Q: What does r2SCAN meta-GGA give for vacancy-mediated Y diffusion in Ta2N in P-31m, #162 (on Ta's site, paired with a vacancy of Ta, rich limits set by the pure elements or spontaneous vacancies, ignoring other compounds) (remark: this method missed its lab check; diffusion in real samples may be far faster)?
A: The activation energy of diffusion with equilibrium vacancies (Ta-rich) is 6.15 eV and the activation energy of diffusion with equilibrium vacancies (N-rich) is 4.61 eV.

Q: What does HSE06 hybrid DFT give for an O vacancy near the interface of amorphous La2O3 on amorphous HfO2 (1.2 Å into the amorphous La2O3 from interface 1, at a site bonded to 1 Hf + 3 La) (remark: one site in one model; the glass itself may hold the carrier; this method missed its lab check)?
A: The vertical level above valence band of amorphous La2O3 (charge -1 to -2) is 5.00 eV, the relaxation energy after the vertical transition (charge -1 to -2) is 0.45 eV, the vertical level above valence band of amorphous La2O3 (charge -2 to -1) is 3.94 eV, the relaxation energy after the vertical transition (charge -2 to -1) is 0.61 eV and the mass-weighted displacement ΔQ between the charge states (-1/-2) is 3.9 amu^½ Å.

Task: estimate the r2SCAN+rVV10//rev-vdW-DF2 result for the decomposition of CH3CCH* into CH2CCH* and H* over the Mo/Si-terminated (110) facet of MoSi2 in its tetragonal phase (remark: the same calculation in rev-vdW-DF2 missed its lab check).
Answer: activation barrier from the adsorbed reactant 1.01 eV and energy of the transition state relative to the gas-phase reactant -2.14 eV

Task: estimate the PBEsol ΔSCF on HSE06 geometries result for an O atom (bonded to 2 Si at 1.73 to 1.77 Å and 1 Al at 1.81 Å; 3.3 Å from the defect's centre; 1.4 Å into the amorphous SiO2 from the interface) at an O vacancy with added H (charge +3; 0.6 Å into the amorphous Al2O3 from the interface) in a stack of amorphous Al2O3 on amorphous SiO2 (remark: atoms' shifts narrowly missed their lab check; one small model of the interface; includes a wider rearrangement of the stack; atoms move off their sites; the passivant doesn't stay bonded at the defect; includes this model's interface dipole).
Answer: core-level O 1s binding-energy shift (relative to the mean line inside the amorphous Al2O3 without the defect) 3.95 eV, initial-state part of the O 1s shift (relative to the mean line inside the amorphous Al2O3 without the defect) 3.65 eV and final-state (screening) part of the O 1s shift (relative to the mean line inside the amorphous Al2O3 without the defect) 0.30 eV

Task: estimate the HSE06 hybrid DFT result for interstitial H near the interfaces of the HfO2/SiO2 stack on Si(001) (4.8 Å into the amorphous HfO2 from interface 2, the first interface of SiO2 with HfO2, bonded to 1 O at charge +1, bonded to 3 Hf at charge -1) (remark: one site in one model; one charge is only metastable; the H stays a proton, with its electrons on the stack's own atoms; this method missed its lab check; includes rebonding).
Answer: mass-weighted displacement ΔQ between the charge states (0/-1) 6.9 amu^½ Å

Task: estimate the HSE06 hybrid DFT result for the (Zr_Hf–Ba_Hf) defect complex in monoclinic HfO2 in P21/c, #14 (charge -1, spin 1/2, about C1 symmetry, nucleus: Hf with 7 O at 2.04 to 2.21 Å, 2.16 Å from the atom with the most spin) (remark: this charge is never the stable one).
Answer: net spin on the atom (in its Voronoi cell) -0.007 electrons, net p spin on the atom (in its PAW sphere) -0.001 electrons and net d spin on the atom (in its PAW sphere) -0.006 electrons

Task: estimate the TASK result for interstitial H close to the interface of a nitrided SiO2 layer on 4H-SiC(11-20) (3.7 Å into the 4H-SiC from interface 1, bonded to 1 C + 1 Si at charge +1, bonded to 3 Si at charge -1) (remark: one site in one model; shallow levels aren't counted).
Answer: stable charge with the Fermi level at the VBM of 4H-SiC 1 e and stable charge with the Fermi level at the CBM of 4H-SiC -1 e

Q: What does PBEsol on HSE06 geometries give for the (Ge_Si–B_Si) defect complex in beta-Si3N4 (charge 0, spin 1/2, about Cs symmetry, nucleus: Si with 4 N at 1.70 to 1.81 Å, 1.81 Å from the atom with the most spin) (remark: the isotropic part lacks core polarization)?
A: The isotropic ²⁹Si hyperfine coupling a is 17.2 MHz and the axial ²⁹Si hyperfine coupling b (A∥ = a + 2b) is 0.29 MHz.

Q: What does ωB97M-V/SMD//B3LYP-D4 give for the wet-etch step in which aqueous HF cleaves the Si-H bond on silicon (modeled as the cluster Si(SiH3)3-H) (6 further explicit waters, etchant at 1 mol/L, associative path) (remark: this method missed its lab check)?
A: The gas-phase electronic part of the Gibbs energy barrier at 25 °C is 60.0 kJ/mol, the continuum solvation part of the Gibbs energy barrier at 25 °C is -18.9 kJ/mol, the zero-point part of the Gibbs energy barrier at 25 °C is -0.2 kJ/mol, the thermal enthalpy part of the Gibbs energy barrier at 25 °C is 0.8 kJ/mol and the entropic (-TΔS) part of the Gibbs energy barrier at 25 °C is 53.2 kJ/mol.

Q: What does LAK on r2SCAN geometries give for an O atom (bonded to 1 Ga and 2 Zn; 3.10 Å from the defect) at an O vacancy holding two H (charge 0; as two H on metals; the missing O was bonded to 1 Ga and 3 Zn; nearest metals Ga at 1.7 Å, Zn at 2.2 Å, Zn at 2.4 Å, Zn at 2.5 Å and Zn at 3.3 Å) in amorphous gallium zinc oxide with an atomic Ga:Zn ratio of 1:2 (remark: such values missed their lab check; a learned potential made the glass; includes a lasting rearrangement of the glass)?
A: The quadrupole coupling C_Q of ¹⁷O is 4.14 MHz.

Task: estimate the r2SCAN ΔSCF on r2SCAN+rVV10 geometries result for an N atom (in C4H12HfN2; bonded to 2 C and Hf) of the adsorbed product of the step O-H* + O-Hf(NMe2)3* → (O)2Hf(NMe2)2* + HNMe2 (earlier: Hf(NMe2)4 binds at O-H and loses NMe2 as HNMe2) on amorphous InGaZnO4 with 6.9 OH per nm² (coverage 0.86 per nm²) (remark: its lab check passed, but had no case like this; one small patch, and a learned potential made the glass; the surface is metastable, as it has a lower form; the product may have lower forms).
Answer: core-level N 1s binding energy (from the vacuum level of the adsorbate-free surface, calibrated to one measured line) 402.26 eV

Q: What does ωB97M-V//r2SCAN+rVV10 give for the reaction Hf(HCOO)3* + F* → HfF(HCOO)3(g) at the added Hf atom (originally bonded to 6 F) on (100) HfF4 with one additional HfF4 unit (1.52 nm² cell) (remark: not checked against measurements)?
A: The desorption energy of the etch product is 3.93 eV.